Calculated properties

## gas-phase reaction Sr(nacnac)2 → Sr(nacnac) + nacnac, nacnac: N,N'-dimethyl-2,4-pentanediiminato
a collision-limit estimate on ωB97M(2)//PBE0-D3(BJ) results
remark: not checked against measurements
log10 k∞ (s⁻¹), upper bound, 200 °C: -22.1
log10 k∞ (s⁻¹), upper bound, 300 °C: -14.7
log10 k∞ (s⁻¹), upper bound, 400 °C: -9.4